compound & space group & method & site moments (Co) [μB] \\
\hline
Mo4Co3 & P6/mmm & r2SCAN & 1.67 \\